DFT results

Compound	Symmetry	Theory	B0 [GPa]
Al5Mo3	Cmmm, #65	GAM	170
In2Al3As3Sb2	Imm2	SevenNet-0 (machine-learned potential)	50
Ti2PdCoZn2In2	P-4m2	PET-OMat-S (machine-learned potential)	120
ZnBaAsI	R-3m, #166	rVV10	25
Mo2VNb5	C2, #5	GGA-PBEsol	204
Heusler ScCu2In	Fm-3m	GGA-PBEsol	111
Al6PAs5	C222, #21	PET-MAD-S 1.6 (machine-learned potential)	70
WAlInO6	P-31c, #163	MACE-MPA-0 (machine-learned potential)	159
LaGa6Zn	P4/mmm	PET-MAD-S 1.6 (machine-learned potential)	75
InPt2Ti2Sb	I-42d, #122	GGA-PBEsol	148
Mo2NiAl3	R-3m	HSE	192
Mg3CaTe4	P-43m, #215	PET-OMat-S (machine-learned potential)	31
RuZn2	P4/mmm	HSE	118
PbSnCu4Se6	Cm, #8	PET-OMat-S (machine-learned potential)	53
CdZn2HgTe4	Pm, #6	Stillinger-Weber (force field)	48
VTiC2	P4/mmm, #123	GGA-PBEsol	295
La2Cu4Zn3Hg	C222	r²SCAN	82
ScSb3Se4TeS	Pm, #6	MACE-MPA-0+D3(BJ) (machine-learned potential)	35
Au3Ag2Ca	R3m, #160	GGA-PBEsol	109
Au2Mg2Ba	I4/mmm, #139	HSE12s	44
Zr6PdSi2	P-62m	PET-MAD-S 1.6 (machine-learned potential)	110
MoWTa4	Amm2, #38	GGA-PBEsol	235
Al2B2N2SbAs	Cm, #8	PET-OMat-S (machine-learned potential)	118
InGa3PBi3	P3m1, #156	GGA-PBEsol	44
Ir4TiHf3Y2	C222, #21	GGA-PBEsol	151
GaPtNiCa2	Imm2, #44	MACE-MPA-0 (machine-learned potential)	62
Fe3VZr2	R-3m, #166	MACE-MPA-0 (machine-learned potential)	166
RuPt2AgAl2	P-4m2	PET-MAD-S 1.6 (machine-learned potential)	145
Ti6C3N2	C2/m, #12	PET-OMAD-S (machine-learned potential)	210
Cu2La4O	I4/mmm, #139	GGA-PBEsol	67
MgCdSnS3	P3m1	PET-OMat-S (machine-learned potential)	64
Ga2In3Sb3Te3	Pmm2, #25	PET-OMat-S (machine-learned potential)	23